Zr-doped InGaZnO4 (R3m, 4% of In sites, 4.9×10²⁰ cm⁻³), crystal with Ga and Zn in separate layers, periodic array of neutral dopants, at the undoped r2SCAN lattice, no spin-orbit coupling / TASK on r2SCAN geometries (remark: not checked against measurements) / calculated intrinsic band gap of the host material: 2.669 eV
heavily doped AlAs (F-43m) with 3.12% substitution of As by S ([S] = 6.8×10²⁰ cm⁻³), periodic array of neutral dopants, at the undoped r2SCAN lattice, no spin-orbit coupling / LAK on r2SCAN geometries (remark: not checked against measurements) / calculated intrinsic band gap of the host material: 2.167 eV
InGaZnO4 (R3m) with Pb on 25% of the Ga sites (3.1×10²¹ cm⁻³), crystal with Ga and Zn in separate layers, periodic array of neutral dopants, at the undoped r2SCAN lattice, no spin-orbit coupling / HSE06 on r2SCAN geometries (remark: not checked against measurements) / calculated intrinsic band gap of the host material: 2.996 eV
SiGe (F-43m) with S on 6.25% of the Ge sites (1.5×10²¹ cm⁻³), ordered alloy, periodic array of neutral dopants, at the undoped r2SCAN lattice, no spin-orbit coupling / HSE06 on r2SCAN geometries (remark: not checked against measurements) / calculated intrinsic band gap of the host material: 1.091 eV
AlP (F-43m) at 6.25% Mg occupancy of the Al site (1.5×10²¹ Mg atoms per cm³), periodic array of neutral dopants, at the undoped r2SCAN lattice, no spin-orbit coupling / LAK on r2SCAN geometries (remark: not checked against measurements) / calculated intrinsic band gap of the host material: 2.399 eV
GaAlAs2 (P-4m2) with C on 12.5% of the Al sites (1.4×10²¹ cm⁻³), ordered alloy, periodic array of neutral dopants, at the undoped r2SCAN lattice, no spin-orbit coupling / HSE06 on r2SCAN geometries (remark: not checked against measurements) / calculated intrinsic band gap of the host material: 1.824 eV / calculated doping-induced change in the separation of the host-like conduction and valence band edges: -0.113 eV
heavily doped SiGe (F-43m) with 1.56% substitution of Si by Mn ([Mn] = 3.7×10²⁰ cm⁻³), ordered alloy, periodic array of neutral dopants, at the undoped r2SCAN lattice, no spin-orbit coupling / r2SCAN (remark: not checked against measurements) / calculated intrinsic band gap of the host material: 0.773 eV
substitutionally Se-doped InAlP2 (P-4m2, 3.12% of P sites, 6.8×10²⁰ cm⁻³), ordered alloy, periodic array of neutral dopants, at the undoped r2SCAN lattice, no spin-orbit coupling / r2SCAN (remark: not checked against measurements) / calculated intrinsic band gap of the host material: 1.919 eV
heavily doped GaSb (F-43m) with 3.12% substitution of Sb by P ([P] = 5.5×10²⁰ cm⁻³), periodic array of neutral dopants, at the undoped r2SCAN+rVV10 lattice, no spin-orbit coupling / LAK on r2SCAN geometries (remark: not checked against measurements) / calculated intrinsic band gap of the host material: 0.762 eV
2H-WSe2 (P63/mmc) with Mn on 4.17% of the W sites (6.7×10²⁰ cm⁻³), bulk layered crystal, periodic array of neutral dopants, at the undoped r2SCAN+rVV10 lattice, site symmetry mm2, no spin-orbit coupling / LAK on r2SCAN+rVV10 geometries (remark: not checked against measurements) / calculated intrinsic band gap of the host material: 1.201 eV
3C-SiC (F-43m) with Pb on 6.25% of the C sites (3.0×10²¹ cm⁻³), periodic array of neutral dopants, at the undoped r2SCAN lattice, no spin-orbit coupling / r2SCAN (remark: not checked against measurements) / calculated intrinsic band gap of the host material: 1.720 eV
rhombohedral InGaZnO4 (R3m) with Mn substituting for 11.1% of the Ga (1.4×10²¹ dopants per cm³), crystal with Ga and Zn in separate layers, periodic array of neutral dopants, at the undoped r2SCAN lattice, no spin-orbit coupling / HSE06 on r2SCAN geometries (remark: not checked against measurements) / calculated intrinsic band gap of the host material: 2.995 eV
heavily doped SiGe (F-43m) with 1.56% substitution of Si by Pb ([Pb] = 3.7×10²⁰ cm⁻³), ordered alloy, periodic array of neutral dopants, at the undoped r2SCAN lattice, no spin-orbit coupling / r2SCAN (remark: not checked against measurements) / calculated intrinsic band gap of the host material: 0.774 eV / calculated doped-supercell band gap (filled to empty bands, sampled k-points): 0.739 eV
diamond (Fd-3m) with Te on 3.12% of the C sites (5.5×10²¹ cm⁻³), periodic array of neutral dopants, at the undoped r2SCAN lattice, site symmetry 3m, no spin-orbit coupling / HSE06 on r2SCAN geometries (remark: not checked against measurements) / calculated intrinsic band gap of the host material: 5.296 eV
ZnTe (F-43m) at 6.25% Br occupancy of the Te site (1.1×10²¹ Br atoms per cm³), periodic array of neutral dopants, at the undoped r2SCAN+rVV10 lattice, no spin-orbit coupling / LAK on r2SCAN geometries (remark: not checked against measurements) / calculated intrinsic band gap of the host material: 2.134 eV
Sb_Ti-doped cubic SrTiO3 (Pm-3m) at 6.25% Ti-site occupancy (1.0×10^21 cm^-3), periodic array of neutral dopants, at the undoped r2SCAN lattice, no spin-orbit coupling / HSE06 on r2SCAN geometries (remark: not checked against measurements) / calculated intrinsic band gap of the host material: 3.306 eV